DFT results

1. ZrTaCo2Ni2 [Imm2]: PET-OMat-S (machine-learned potential) transverse sound velocity vt of the polycrystalline aggregate 2.736 km/s, ΘD (elastic) 385.2 K
2. Ba2CaLi4P4Sr [C2/m, #12]: SevenNet-0 (machine-learned potential) transverse sound velocity vt of the polycrystalline aggregate 2.432 km/s, ΘD (elastic) 284.1 K
3. Ag2NiO2Se2Sr2 [I4/mmm, #139]: GGA-PBEsol transverse sound velocity vt of the polycrystalline aggregate 2.231 km/s, ΘD (elastic) 286.6 K
4. Ag2Ca2LaTe6Y [C2/m, #12]: r²SCAN transverse sound velocity vt of the polycrystalline aggregate 1.791 km/s, ΘD (elastic) 189.3 K
5. As3Nb2P5Ta2 [P1, #1]: GGA-PBEsol transverse sound velocity vt of the polycrystalline aggregate 3.744 km/s, ΘD (elastic) 485.6 K
6. AsCu3KPRb2 [R3m, #160]: r²SCAN transverse sound velocity vt of the polycrystalline aggregate 1.443 km/s, ΘD (elastic) 163.2 K
7. RuCo2Rh6 [Immm]: MACE-MPA-0 (machine-learned potential) transverse sound velocity vt of the polycrystalline aggregate 3.472 km/s, ΘD (elastic) 482.2 K
8. AgAu3Cs2Rb2S2Se2 [P1, #1]: PET-MAD-S 1.6 (machine-learned potential) transverse sound velocity vt of the polycrystalline aggregate 1.077 km/s, ΘD (elastic) 107.8 K
9. HfRh3Ta2Zn6 [Cmm2, #35]: r²SCAN transverse sound velocity vt of the polycrystalline aggregate 2.345 km/s, ΘD (elastic) 316.4 K
10. AsO8Sc2V [I-4m2, #119]: GGA-PBEsol transverse sound velocity vt of the polycrystalline aggregate 3.822 km/s, ΘD (elastic) 563.3 K
11. Ba2MgSi2Sr [Pmc21, #26]: MACE-MPA-0 (machine-learned potential) transverse sound velocity vt of the polycrystalline aggregate 2.219 km/s, ΘD (elastic) 232.8 K
12. B2 MoW: SG4 transverse sound velocity vt of the polycrystalline aggregate 3.115 km/s, ΘD (elastic) 414.7 K
13. O4TiZr7 [P3m1, #156]: SevenNet-l3i5 (machine-learned potential) (remark: doubtful: it relaxed to a cell whose proportions differ from the given one's by over 8%) transverse sound velocity vt of the polycrystalline aggregate 2.532 km/s, ΘD (elastic) 342.1 K
14. Bi3Hf2Sb3 [Cm, #8]: HSE transverse sound velocity vt of the polycrystalline aggregate 1.950 km/s, ΘD (elastic) 217.8 K
15. AgGa2La [Cmcm, #63]: HSE transverse sound velocity vt of the polycrystalline aggregate 2.396 km/s, ΘD (elastic) 283.8 K
16. O6ThTiZr [Cm, #8]: GGA-PBEsol transverse sound velocity vt of the polycrystalline aggregate 3.059 km/s, ΘD (elastic) 427.6 K